First-principles data

| formula | space group | system | method | remark | result |
|---|---|---|---|---|---|
| Y3IrCu2Al3 | P-62m | - | PBEsol | - | computed energy gap 0.0 eV |
| Cd2Zn2S3Se | Fmm2 | Cu substituting for Zn, 25% Cu | HSE06 | - | computed widest DOS gap near the Fermi level EF 1.955 eV; computed HOMO-LUMO gap 0.000 eV |
| Hg2Zn5Te7 | R3m | neutral tellurium self-interstitial (Te_i), relative to the pure elements, supercell of 42 atoms | r2SCAN+D3(BJ)-ATM | doubtful: it includes the strain energy of another functional's geometry | defect formation energy 2.0 eV |
| HfZr2S4Se2 | P-3m1 | neutral sulfur-on-selenium antisite defect (SSe), relative to the pure elements, supercell of 36 atoms | LDA | doubtful: it includes the strain energy of another functional's geometry | defect formation energy -0.5 eV |
| Cd5S3Te2 | Cm | P substituting for S (site 3 of 3), 1 in 9 | r2SCAN | - | substitution energy 2.3 eV |
| YSc2H3I6 | Cm | - | r2SCAN+D3(BJ) | - | mean nearest-neighbour (NN) distance of scandium for a coordination number of 3 2.191 Å; mean nearest-neighbour (NN) distance of yttrium for a coordination number of 3 2.311 Å |
| Sr3Ag2In9 | C2/m | neutral indium-on-strontium antisite defect (InSr) (17-fold site), 28-atom simulation cell | EV93 | - | DOS within ~0.4 eV of EF 0.328 states/eV per atom |
| ZrTiSn | P-62m | - | LDA | - | DOS within ~0.2 eV of EF 0.685 states/eV per atom |
| ZrS2I2 | C2/m | - | LDA | - | computed minimum direct band gap 1.230 eV |
| Sc2Mn2Ga2C | C2/m | - | HSE06 | - | DOS within ~0.2 eV of EF 0.223 states/eV per atom |
| ordered Mg0.5Zn0.5Se | Pm | - | PET-OMat-S+D3(BJ) (machine-learned potential) | - | Debye temperature from elastic wave velocities 249.0 K |
| (11-20) ordered CaCuP0.5As0.5 surface | P-6m2 | t_film = 4.1 Å | PBEsol | - | γ_surf 1.1 J m⁻² |
| (110) FrK2As surface | Fm-3m | t_film = 11.7 Å | HSE06 | doubtful: it includes the strain energy of another functional's geometry | γ_surf 0.2 J m⁻² |
| Ti2Si | I4/mcm | Ge substituting for Si, 1 in 8 | r2SCAN | - | DOS within ~0.4 eV of EF 0.558 states/eV per atom |
| CsK2Br3 | Immm | - | TASK | doubtful | directionally averaged hole effective mass (harmonic mean) 2.099 m_e |
| ordered YSc2Al0.5In1.5N5 | C2 | - | LDA | doubtful: it includes the strain energy of another functional's geometry | mixing enthalpy with respect to C2/m YSc2In2N5 and C2/m YSc2Al2N5 12.69 meV per atom |
| Ba2Pd3In | R-3m | neutral vacancy on the palladium sublattice (VPd), relative to the pure elements, supercell of 24 atoms | TM | doubtful: it includes the strain energy of another functional's geometry | defect formation energy 1.4 eV |
| Zr3Ir2PdAl3 | P-62m | - | r2SCAN | - | lattice constant a 7.197 Å; unit-cell parameter c 3.494 Å; density 8.958 g/cm3; average nearest-neighbor distance ⟨dNN⟩ 2.669 Å; mean nearest-neighbour (NN) distance of iridium for a coordination number of 9 2.763 Å |
| SrNbIr2Al | I-4m2 | neutral niobium self-interstitial (Nb_i), 25-atom simulation cell | r2SCAN | - | DOS within ~0.4 eV of EF 0.655 states/eV per atom |
| CrMnPd6 | P4/mmm | substitutional rhenium on the manganese site (ReMn), 1 out of 4 | r2SCAN | - | lattice constant a 3.895 Å; unit-cell parameter c 7.792 Å; mean dopant–neighbour distance over the 12 closest atoms 2.716 Å; relative change in volume per atom -0.096 % |
| CaLa2Ir | - | (11-20) film, thickness: approx. 8 Å, indexing: ordered cell | PBEsol | - | DOS within ~0.2 eV of EF 1.153 states/eV per atom |
| Y8RuCu2 | - | (110) film, thickness t ≈ 10 Å (ordered-cell indices), La substitution at the outermost Y sites | PBEsol | - | average nearest-neighbor distance ⟨dNN⟩ 2.720 Å; thickness excluding van der Waals radii 9.120 Å; separation between a replacement atom and the closest atom in the rest of the thin film 2.464 Å |
| Pt5PdCo2Ni4 | Imm2 | - | r2SCAN | - | magnetization M 0.8 μ_B/atom |
| (100) MnFe2Ni surface | I4/mmm | t_film = 3.5 Å | PET-OMat-S (machine-learned potential) | - | γ_surf 2.3 J m⁻² |